Computed values

formula	case	theory	remark	result
amorphous MgAl2O4 network	one Ne atom	r2SCAN on r2SCAN+rVV10 geometries	not checked against measurements; a learned potential made the glass	activation energy for permeation, from the gas phase to the top of the easiest path through the glass (median of 5 cells) 2.53 eV; median percolation barrier for diffusion through 5 glass cells, each measured from its deepest site 2.13 eV
amorphous MgSiO3 network	one Kr atom, at one cell's bottleneck, in a ring of 4 Mg, 3 Si and 7 O atoms, centred 1.56 Å from the nearest atom of the undisturbed glass, closest contact Kr to O 2.58 Å	rev-vdW-DF2 on r2SCAN+rVV10 geometries	not checked against measurements; a learned potential made the glass; bonds of the glass change; a lower path may be missing	overall permeation barrier along the optimal minimum-energy path (MEP) through the glass, referenced to the isolated gas species 3.78 eV; diffusion activation energy E_D (maximum along the most favourable pathway through the glass, measured from the most stable site) 2.72 eV
amorphous As2Se3 network	one CH4 molecule, at the bottleneck in one periodic cell, closest contact 2.55 Å between H of the gas and As of the glass, opening centred 2.14 Å from the nearest atom of the undisturbed structure	r2SCAN on r2SCAN+rVV10 geometries	not checked against measurements; a learned potential made the glass; one of the path's saddles is unconfirmed, so the barrier may be too low; a lower path may be missing	overall permeation barrier along the optimal minimum-energy path (MEP) through the glass, referenced to the isolated gas species 1.17 eV; diffusion activation energy E_D (maximum along the most favourable pathway through the glass, measured from the most stable site) 1.15 eV
amorphous Y2Si2O7 network	one H2O molecule, at the bottleneck in one periodic cell, closest contact 1.35 Å between H of the gas and O of the glass, opening centred 1.81 Å from the nearest atom of the undisturbed structure	rev-vdW-DF2 on r2SCAN+rVV10 geometries	not checked against measurements; a learned potential made the glass; bonds of the glass change; for the intact gas, which may also react with the glass; the gas reacts beyond the saddle; a lower path may be missing	overall permeation barrier along the optimal minimum-energy path (MEP) through the glass, referenced to the isolated gas species 1.81 eV; diffusion activation energy E_D (maximum along the most favourable pathway through the glass, measured from the most stable site) 2.66 eV
amorphous In2O3 network	one H2 molecule, at one cell's bottleneck, in a ring of 4 In and 4 O atoms, centred 1.74 Å from the nearest atom of the undisturbed glass, closest contact H to O 1.67 Å	rev-vdW-DF2 on r2SCAN+rVV10 geometries	not checked against measurements; a learned potential made the glass; bonds of the glass change; for the intact gas, which may also react with the glass	overall permeation barrier along the optimal minimum-energy path (MEP) through the glass, referenced to the isolated gas species 2.07 eV; diffusion activation energy E_D (maximum along the most favourable pathway through the glass, measured from the most stable site) 2.09 eV
amorphous GeSe2 network	one N2 molecule, at the bottleneck in one periodic cell, closest contact 2.97 Å between N of the gas and Se of the glass, opening centred 2.51 Å from the nearest atom of the undisturbed structure	PBE0-D3(BJ) on r2SCAN+rVV10 geometries	not checked against measurements; a learned potential made the glass	overall permeation barrier along the optimal minimum-energy path (MEP) through the glass, referenced to the isolated gas species 0.56 eV; diffusion activation energy E_D (maximum along the most favourable pathway through the glass, measured from the most stable site) 0.83 eV
amorphous SnO2 network	one He atom, at one cell's bottleneck, in a ring of 4 Sn and 4 O atoms, centred 1.56 Å from the nearest atom of the undisturbed glass, closest contacts He to O 1.96 Å and He to O 2.04 Å	PBE0-D3(BJ) on r2SCAN+rVV10 geometries	not checked against measurements; a learned potential made the glass	overall permeation barrier along the optimal minimum-energy path (MEP) through the glass, referenced to the isolated gas species 1.77 eV; diffusion activation energy E_D (maximum along the most favourable pathway through the glass, measured from the most stable site) 1.49 eV
x = 1.5 composition of a-SiOₓ modeled by Si44O66	one HF molecule, at one cell's bottleneck, in a ring of 7 Si and 5 O atoms, centred 2.16 Å from the nearest atom of the undisturbed glass, closest contact H to O 1.61 Å	r2SCAN on r2SCAN+rVV10 geometries	not checked against measurements; the glass is a bond-switching model	overall permeation barrier along the optimal minimum-energy path (MEP) through the glass, referenced to the isolated gas species 0.16 eV; diffusion activation energy E_D (maximum along the most favourable pathway through the glass, measured from the most stable site) 0.61 eV
amorphous SiO2 with one OH group to six Si (modelled as Si36O75H6)	one NO molecule, at one cell's bottleneck, in a ring of 7 Si and 7 O atoms, centred 2.02 Å from the nearest atom of the undisturbed glass, closest contact O to H 2.38 Å	PBE0-D3(BJ) on r2SCAN+rVV10 geometries	not checked against measurements; the glass is a bond-switching model; the search can miss sites where the gas takes an electron or reacts; the top is approximate, as no saddle converged	overall permeation barrier along the optimal minimum-energy path (MEP) through the glass, referenced to the isolated gas species 0.93 eV; diffusion activation energy E_D (maximum along the most favourable pathway through the glass, measured from the most stable site) 1.19 eV
amorphous Ta3N5 network	one H2 molecule, at one cell's bottleneck, in a ring of 4 Ta and 4 N atoms, centred 1.98 Å from the nearest atom of the undisturbed glass, closest contact H to N 1.89 Å	PBE0-D3(BJ) on r2SCAN+rVV10 geometries	not checked against measurements; a learned potential made the glass; for the intact gas, which may also react with the glass	overall permeation barrier along the optimal minimum-energy path (MEP) through the glass, referenced to the isolated gas species 1.76 eV; diffusion activation energy E_D (maximum along the most favourable pathway through the glass, measured from the most stable site) 1.74 eV